1. InSr₅Ge₂ [I4/mcm, tetragonal], (112) surface plane, terminated by half a plane of Sr over Sr: DFT (r2SCAN) vertical relaxation of surface strontium (negative towards the centre of the slab) -0.26 Å
2. NbTe₂ [P6₃/mmc, hexagonal], layer: kind 1 of 2: r2SCAN+rVV10 E_exf 23.6 meV/Å^2, E_exf 94 meV/atom, density of states D(EF) of the free-standing layer 0.49 per eV per atom, monolayer WF 4.69 eV, M_tot (monolayer) 0.47 μB per formula unit
3. C₁₀H₈N₁₄Zn [P1̄, triclinic], (010) surface plane, terminated by N (out of 3 N) over N (out of HN₂), half a plane of H, HN (out of HN₂), 2 N (out of 3 N) and H: r2SCAN+rVV10 ESS − EV (filled surface states) 0.18 eV, scalar surface stress ½ Tr f (positive if tensile) 0.1 N/m
4. full-Heusler BiPd₂Y, (100) surface plane, terminated by half a plane of Pd over YBi: DFT (r2SCAN) vertical relaxation of surface palladium (negative towards the centre of the slab) -0.49 Å